r2SCAN-D4//PBE0-D3(BJ) gives the gas-phase reaction Ru(chd)(CO)3 → Ru(CO)3 + chd (chd: 1,3-cyclohexadiene) (remark: not checked against measurements) a ΔH_diss(298 K) of the bond of 269.3 kJ mol⁻¹.

HSE06 ΔSCF on r2SCAN geometries predicts that a metal with a share of the trapped electrons at an O vacancy (charge 0) in amorphous In-Ga-Zn oxide (In:Ga:Zn = 1:1:2) (remark: not checked against measurements; a learned potential made the glass; some sites may ionize in a larger cell; some sites aren't minima in HSE06; some sites include a lasting rearrangement of the glass) has an average In 3d chemical shift at 12 indium sites from the mean indium binding energy in the defect-free film of -0.36 eV, a lowest In 3d chemical shift from the mean indium binding energy in the defect-free film (12 sites where the atom is indium) of -0.78 eV, a XPS binding-energy shift of In 3d from the indium average in the defect-free film (highest value among 12 sites where the probed atom is In) of -0.12 eV and a 1σ scatter in ΔEB(In 3d) over 12 sites where the atom is In of 0.23 eV.

LAK on r2SCAN geometries predicts that an In atom (bonded to 5 O and 1 H; to 6 O without the defect; 2.07 Å from the defect) at an O vacancy holding two H (charge +2; as one H on metal and a hydroxyl; the missing O was bonded to 2 In, 1 Ga and 1 Zn; nearest metals Ga at 2.0 Å, In at 2.2 Å, Zn at 2.5 Å, In at 2.5 Å and Zn at 3.2 Å) in amorphous InGaZnO4 (remark: such values missed their lab check, which had only other elements; a learned potential made the glass) has a QCC C_Q for In-115 of 151 MHz.

ωB97M-V/SMD//B3LYP-D4 gives the intermediate in the aqueous oxidation of the Si-Si bond of Si(SiH3)(OH)2-SiH3 (a cluster model of silicon) by peracetic acid (3 further explicit waters, etchant at 1 mol/L, multistep oxidation; at this point: adduct) a Si-Si Wiberg bond order (bond to the leaving group) of 0.90, a partial charge on the central Si from IAO population analysis of 1.04 e and a q_IAO(leaving Si) of 0.34 e.

optB88-vdW//r2SCAN+rVV10 gives the reaction Hf(MeCp)2Me(OMe) → Hf(MeCp)2(OMe)* + Me* (Hf(MeCp)2Me(OMe) = methoxo(methyl)bis(methylcyclopentadienyl)hafnium) at a full inhibitor layer of butanethiol (bound by BuSH → C4H9S* + ½ H2; 6.1 per nm²), less one molecule per cell, on Cu(111) (clean surface) (1.48 nm² surface unit cell) (remark: not checked against measurements; a lower path may exist; a surface atom is drawn up, over an unknown barrier; an unconfirmed saddle) a transition-state level, with the zero of energy at the separated reactants of 1.95 eV, an activation barrier from the adsorbed state of 2.90 eV and a shift of the transition-state energy by the inhibitor, inhibited less uninhibited surface, each at its best site of 2.35 eV.

optB88-vdW//r2SCAN+rVV10 gives the reaction H2 → H* + H* (on the surface's metal atoms) on bare tetragonal W2N(001), of the β-Mo2N type (1.46 nm² surface unit cell) (remark: r2SCAN+rVV10 missed its lab check on barriers; its electronic state is in doubt; the adsorbed molecule has a nearly broken bond; the slab has a lower form) an activation barrier from the adsorbed state of 0.07 eV.

PBEsol on HSE06 geometries predicts that a vacancy of C next to interstitial H in C in Fd-3m (charge -1, spin 1, about C3v symmetry) (remark: such values missed their lab check; not corrected for spin contamination) has a DSS of 2948 MHz and a magnitude of the zero-field splitting parameter E (spin-spin contribution only) of 0.00 MHz.

PBEsol predicts that Al,F-codoped polar orthorhombic HfO2 (Pca2₁) with Al on 6.25% of cation sites and F on 3.12% of anion sites (zero pressure, single Hf30Al2O62F2 SQS realization, uniform (no nucleation or domain walls) switching through the tetragonal phase) (remark: not checked against measurements; the tetragonal structure is distorted) has a ferroelectric switching energy barrier of 67.8 meV per formula unit, a ΔE(reversed − initial), same dopant site occupancy of 23.0 meV per formula unit and a c-axis spontaneous polarization, half the polarization change on switching of 47.9 μC/cm².

r2SCAN+rVV10 predicts that a free-standing (110) film of 6 cation layers cut from tetragonal (P42/nmc) HfO2 (indexed on a 3.6 × 3.6 × 5.2 Å cell, with 3 H2O taken up on each face per 26 Å² cell) (remark: not checked against measurements) has an E_rel w.r.t. monoclinic P21/c bulk and H2O(g) at 0 K of -45.6 meV per cation and a parent bulk phase energy with the monoclinic (P21/c) bulk set to zero of 127.8 meV per cation.

r2SCAN predicts that Si_Ga at the ESF on the (0001) plane in hexagonal GaN in P6_3mc, No. 186 (q = +1) (remark: not checked against measurements) has a dopant segregation energy at the site closest to the fault plane, taken from the side of the polar fault with the lower dopant energy, negative values meaning segregation is favored of 0.094 eV and a dopant segregation energy at the most favorable site near the fault, taken from the side of the polar fault with the lower dopant energy, negative values meaning segregation is favored of 0.008 eV.

PBE0-D3(BJ)/SMD//B3LYP-D4 with no outer waters predicts that the aqueous conversion of [Hg(CH3N5)(OH)(H2O)2]⁺ (distorted seesaw, singlet, ligand bound by 1 ring N, protonated at ring N) to [Hg(CH3N5)(OH)(H2O)]⁺ (T-shaped, singlet, ligand bound by 1 ring N, protonated at ring N) (balanced by liquid water; ligand, in any protonation state: 5-aminotetrazolate) (remark: not checked against measurements) has a ΔG° at 25 °C of -8.1 kJ mol⁻¹.

HISS predicts that N(i) in 4H-SiC (spin-polarized, total moment 1 μB at charge state 0 and 0 μB at charge state -1, not the lowest-energy structure but a metastable one at charge state -1) (remark: such values missed their lab check) has an emission linewidth at 0 K for hole capture by the -1 charge state of 0.56 eV.

HSE06 on r2SCAN geometries predicts that a Ga atom (bonded to 4 O; 3.87 Å from the defect) at an O vacancy holding one H (charge +1; as H on metal; the missing O was bonded to 4 In; nearest metals In at 2.1 Å, In at 2.3 Å, In at 2.3 Å, In at 2.5 Å and Ga at 3.5 Å) in amorphous In-Ga-Zn-O (In:Ga:Zn = 3:1:2) (remark: such values missed their lab check; a learned potential made the glass) has a ⁷¹Ga C_Q of 12.8 MHz.

ωB97X-D3(BJ) predicts that gaseous Al(iPr)⁺ (doublet, cation of: isopropylaluminium) has a Hirshfeld charge of the aluminum atom of 0.73 e, a total Hirshfeld charge of the CH(CH₃)₂ moiety of 0.27 e, a Hirshfeld spin population ρ_spin(Al) of 0.45 and a Hirshfeld spin population on the isopropyl ligand of 0.55.

PBEsol predicts that wurtzite GaN with Mg on 12.5% of the cation sites and Zr on 12.5% of the cation sites (stress-free, one quasi-random Ga36Mg6Zr6N48 cell) (remark: not checked against measurements) has a kt^2 of 8.4 %.

DD-PBE0 on r2SCAN geometries predicts that an added Ni atom in a-SiCN:H (H content 39 at.%) (total charge +1, EF halfway between the band edges, sample mean over cells with the metal at each cell's lowest-energy site) (remark: not checked against measurements; the glass is a bond-switching model; the glass settled further in some cells) has a solution energy relative to a free nickel atom of -1.84 eV.

PBEsol ΔSCF on r2SCAN+rVV10 geometries gives a Si atom (in C2H6Si; bonded to 2 C, and to 3 Rh of the surface) of reacted SiMe3Cl (split into C2H6Si (on Rh), CH3 (on Rh) and Cl (on Rh)) on bare Rh(111) (coverage 1.01 per nm²) (remark: not checked against measurements; other products may be lower) a ΔBE(Si 2p3/2) vs. Si bonded to 3 C and Cl in Me3SiCl(g) after adding Φ of the adsorbate-free surface of -2.25 eV.

G0W0 from r2SCAN + r2SCAN+rVV10 relaxation energies predicts that Ni(i) in hexagonal BN (remark: a lower state may be missing; less sure for a partly filled d or f shell; the host's gap may be too narrow; not converged with the cell's size; not checked against measurements) has a (+1/0) charge transition level above the VBM of 3.01 eV.

HSE06 on r2SCAN geometries gives an In atom (bonded to 5 O; 2.82 Å from the defect) at interstitial H (charge -1; as a hydroxyl; nearest metals In at 2.5 Å, In at 2.5 Å, In at 2.6 Å, In at 2.8 Å and In at 2.8 Å) in amorphous In2O3 (remark: such values missed their lab check, which had only other elements; a learned potential made the glass; it may ionize in a larger cell; metals trap two of the electrons, and in HSE06 such forms are almost never as stable as charge +1; includes a lasting rearrangement of the glass) a QCC C_Q for In-115 of 132 MHz.

transition-state theory on r2SCAN+rVV10 gives bis(ethylcyclopentadienyl)ruthenium adsorbed on a full inhibitor layer of HCOOH (bound by HCOOH → CHO2* + ½ H2; 5.6 per nm²) on clean (100)-oriented TiN surface (1.78 nm² surface unit cell) (remark: not checked against measurements; with estimated vibrations) an Arrhenius desorption activation energy of the intact molecule at 250 °C of 0.73 eV, a base-10 logarithm of the Arrhenius A factor for non-dissociative desorption in s⁻¹ at 250 °C of 18.2, a log10 of the molecular desorption rate constant in s⁻¹ at 150 °C of 9.5, a log10 of the molecular desorption rate constant in s⁻¹ at 250 °C of 11.2 and a log10 of the molecular desorption rate constant in s⁻¹ at 350 °C of 12.3.

HSEsol gives Sn on Hf's site in HfSiO4 in I41/amd (in its lowest form at each charge) (remark: not checked against measurements) a (+1/0) charge transition level above the VBM of 0.01 eV, a pressure coefficient of ε(+1/0) − EV of -7 meV/GPa and a linear pressure coefficient of E_CBM − ε(+1/0) of 29 meV/GPa.

ωB97M-V//r2SCAN+rVV10 predicts that the reaction O-H* + Ru(C6H6)(chd) → O-Ru(C6H6)(chd·H)* (Ru(C6H6)(chd) = (benzene)(1,3-cyclohexadiene)ruthenium) on amorphous Ta2O5 with 4.7 OH per nm² (1.27 nm² cell) (remark: not checked against measurements; one patch of a glass that a learned potential made; the path runs on past a lower product; the slab has a lower form) has an adsorbed-product state energy with respect to the isolated reactants of -0.92 eV.

ωB97M-V//ωB97X-D3(BJ) predicts that the gas-phase dissociation CH2I2 → CH2I + I (remark: not checked against measurements) has a BDE at 0 K of 2.09 eV.

PBEsol + dilute-defect thermodynamics gives orthorhombic HfSi2 in Cmcm, No. 63 (0.2 atomic percent excess silicon) (remark: the same calculation in r2SCAN missed its lab check on diffusion in compounds) a sum of effective vacancy formation and migration energies for Si vacancy diffusion along b at 300 °C of 2.99 eV, a Q_eff ∥ b (300 °C, Hf antisite-vacancy pair, formation + migration) of 7.65 eV and a sum of effective formation and migration energies for Si interstitial diffusion along b at 300 °C of 4.42 eV.

optB88-vdW//rev-vdW-DF2 gives the reaction AlO* → Al* + O* on Mo(110) (remark: the same calculation in rev-vdW-DF2 missed its lab check; the saddle has no imaginary mode on a rigid slab) a reaction barrier measured from the adsorbed reactant of 0.20 eV.

r2SCAN gives a Zn atom (bonded to 4 O; 2.90 Å from the defect) at an O vacancy (charge +2; the missing O was bonded to 3 In; nearest metals In at 1.9 Å, In at 2.1 Å, In at 2.6 Å, Zn at 2.9 Å and Zn at 3.3 Å) in amorphous In-Zn-O with In:Zn = 1:1 (remark: not checked against measurements; a learned potential made the glass; without the cell's charged background, about 0.2 eV higher per unit of positive charge; with the core hole its sign may differ) an initial-state ΔBE(Zn 1s) vs. the Zn mean in the defect-free film of 0.25 eV and an initial-state Zn 1s core-level binding energy shift relative to the same atom in the defect-free structure of -0.02 eV.

r2SCAN gives a Zn atom (bonded to 5 O; to 4 O without the defect; 3.87 Å from the defect) at interstitial H (charge -1; as H on metal; nearest metals In at 1.8 Å, Ga at 2.3 Å, Ga at 2.7 Å, Zn at 2.8 Å and Zn at 3.0 Å) in amorphous In-Ga-Zn-O (In:Ga:Zn = 4:2:3) (remark: such values missed their lab check; a learned potential made the glass; usually not the lowest form at this charge) a ⁶⁷Zn quadrupole coupling C_Q (eQV_zz/h) of 26.9 MHz and a quadrupolar asymmetry parameter ηQ of 0.08.

ωB97X-D3(BJ) predicts that the protonolysis reaction SiH2I2(g) + HCl(g) → SiH2ClI(g) + HI(g) has a r(Si–Cl) for the bond formed in the first product of 2.04 Å, a Mayer's bond order for the new silicon-chlorine bond in the first-listed product of 1.18, a partial atomic charge (Hirshfeld) on Si in product 1 of 0.30 e, a H–I internuclear separation for the new bond in the second-listed product of 1.61 Å and a Mayer bond order (MBO) of the newly formed H–I bond in the second product of 0.99.

LAK on r2SCAN geometries predicts that an In atom (bonded to 6 O; 3.61 Å from the defect) at an O vacancy holding one H (charge +1; as H on metal; the missing O was bonded to 2 In, 1 Ga and 1 Zn; nearest metals In at 2.1 Å, Ga at 2.1 Å, In at 2.2 Å, Zn at 2.4 Å and Zn at 3.4 Å) in amorphous In-Ga-Zn-O (In:Ga:Zn = 4:1:1) (remark: such values missed their lab check, which had only other elements; a learned potential made the glass) has a QCC C_Q for In-115 of -268 MHz.

B2GP-PLYP-D3(BJ)//ωB97X-D3(BJ) predicts that the fragmentation of gaseous Si2HCl5 into SiCl3 and SiHCl2⁻ upon electron capture (parent molecule: pentachlorodisilane) (remark: not checked against measurements) has a thermodynamic energy threshold E_thr at 0 K of 1.01 eV.

ωB97M-V//ωB97X-D3(BJ) gives the unimolecular dissociation pathway SnCl3(O2CH)⁻ → O2CH⁻ + SnCl3 in vacuum (remark: not checked against measurements) a D(0 K) of 2.55 eV.

r2SCAN-D4/SMD//B3LYP-D4 predicts that the aqueous cleavage of the Si-O bond of Si(OH)3-OSi(OH)3 (a cluster model of SiO2) by F⁻ with NH4⁺ (3 further explicit waters, etchant at 1 mol/L, its parts already together, associative path) (remark: this method missed its lab check) has a maximum Gibbs energy rise from the reactants or any minimum to a later transition state at 25 °C of 53.1 kJ mol⁻¹ and a log10(k_Eyring/s⁻¹) per bond at 25 °C with 1 mol/L pre-associated etchant of 3.5.